Calculated properties

Crystal	Space group	Case	Theory	Result
Nb2SeS	Pmm2	Pmm2 order with 25% unlike pairs	PBEsol+DMFT	max. long-lived d moment (PM state) 0.150 Bohr magnetons; maximum short-time (τ = 0) d-shell moment 1.747 Bohr magnetons; ratio of the quasiparticle effective mass to the band mass 1.131
Ga5Al3Se5S3	P3m1	at 1.5 GPa	r2SCAN+D3(BJ)	mean atomic volume 22.4 Å³ per atom
F6 Na2 U1	Immm	-	DFT-PBEsol	K0 47 GPa
Nb10Cr	C2/m	-	DFT-HSE06	theoretical energy band gap 0.00 eV